First-principles data

compound & space group & case & measured & method & remark & result \\
\hline
Ba₂Cu₃LuO₆ & P4/mmm & +2% biaxial (110) strain at constant perpendicular cell length & - & DFT (PBEsol) & - & density of states within about 0.4 eV of the Fermi energy 0.423 states/eV per atom; ΔE vs. the undeformed cell 7.768 meV per atom; average in-plane stress (tensile positive) 4.025 GPa \\
tungsten disulphide (WS₂) & P6₃/mmc & - & band gap = 1.4 eV (indirect, bulk) & HSE06 hybrid DFT & - & computed VBM–CBM gap 1.4 eV \\
Sn2GeSi3N8 & Pm & +1.2% uniaxial strain along [001] & - & r2SCAN meta-GGA & - & conduction-band effective mass 0.34 m0 \\
B₂F₈Mg & P-3m1 & - & - & HSE06 hybrid DFT & - & computed direct gap Eg,dir 10.58 eV \\
Mg5HgO6 & Cmmm & at 5 GPa & - & DFT (PBEsol) & - & density of states within about 0.4 eV of the Fermi energy 0.023 states/eV per atom \\
AlSbSe₂Te & R3m & constrained to the SbScSe₂Te lattice & - & PBE+D3(BJ) & - & average nearest-neighbor distance ⟨dNN⟩ 2.746 Å; ⟨d⟩ from the Al site to its 6 NNs 2.737 Å \\
cadmium metastannate (CdSnO₃) & C2/m & (001)-plane biaxial strain: -1% & - & DFT-LDA & - & ΔE vs. the undeformed cell 1.359 meV per atom; average in-plane stress (tensile positive) -1.451 GPa \\
Cd3In2GeO8 & Cm & -1.5% biaxial strain in the (001) plane, other dimensions held & - & DFT (PBEsol) & doubtful & ΔE vs. the undeformed cell 6.373 meV per atom \\
cubic barium disilicide & P4₁32 & - & - & PET-OMat-S (machine-learned potential) & - & frequency of the lowest Γ-point optical mode (negative values denote imaginary frequencies) 53.26 cm^-1 \\
W5B2Si & I4/mcm & - & - & r2SCAN meta-GGA & doubtful: it includes the strain energy of another functional's geometry & ΔHf -0.3 eV atom⁻¹ \\
silver tetrachloroaluminate (AgAlCl₄) & P-42c & - & - & DFT (PBEsol) & doubtful & frequency of the lowest Γ-point optical mode (negative values denote imaginary frequencies) 23.06 cm^-1 \\
Fe₂GeS₂Se & Pc & -2.4% [001] uniaxial strain & - & PET-OMAD-S (machine-learned potential) & - & mean atomic volume 14 Å³/atom \\
N₇TaW₆ & R-3 & - & - & DFT (PBEsol) & - & density 16.18 g/cm^3; average nearest-neighbor distance ⟨dNN⟩ 2.114 Å; lattice parameter along the a axis 8.184 Å; unit-cell edge length c 7.333 Å; ⟨d⟩ from the W site to its 6 NNs 2.184 Å \\
PbGe15 & P3m1 & - & - & PET-OMat-S (machine-learned potential) & without LO-TO splitting & ω_max(Γ) 269 cm^-1 \\
gold (Au) & - & - & C44 = 41.5 GPa (fcc, single crystal, 298 K, adiabatic) & DFT (PBEsol) & - & stiffness matrix element C44 34.58 GPa \\
Ba₂O₆SnTi & P4/mmm & sheared by +3% between the [100] and [001] axes & - & optB88-vdW & - & conduction-band effective mass 0.37 m0 \\